We ran DFT-r2SCAN on the (130) surface of YTi4N6 in Cmcm (ending in half a plane of YN over N) and found that its tensile surface stress averaged over directions is 2.9 N/m.